crystal  symmetry  theory  result
tetragonal Ti8RhPd3  P4/mmm, tetragonal  r2SCAN meta-GGA  Ti 3d PDOS at EF (states/eV/Ti atom) 0.60; Rh 4d PDOS at EF (states/eV/Rh atom) 0.38; Pd 4d PDOS at EF (states/eV/Pd atom) 0.23
tetragonal La2MgZn4Al3  P-4m2, tetragonal  r2SCAN meta-GGA  La 5d PDOS at EF (states/eV/La atom) 0.81; La 4f PDOS at EF (states/eV/La atom) 0.072; Zn 3d PDOS at EF (states/eV/Zn atom) 0.010; Al 3p PDOS at EF (states/eV/Al atom) 0.30
monoclinic Ni2PdBi4  C2/m, monoclinic  r2SCAN meta-GGA  Ni 3d PDOS at EF (states/eV/Ni atom) 0.40; Pd 4d PDOS at EF (states/eV/Pd atom) 0.27; Bi 6s PDOS at EF (states/eV/Bi atom) 0.039; Bi 6p PDOS at EF (states/eV/Bi atom) 0.42
monoclinic BaIr2Si2  P2_1/c, monoclinic  r2SCAN meta-GGA  Ba 5d PDOS at EF (states/eV/Ba atom) 0.32; Ir 5d PDOS at EF (states/eV/Ir atom) 0.28; Si 3p PDOS at EF (states/eV/Si atom) 0.20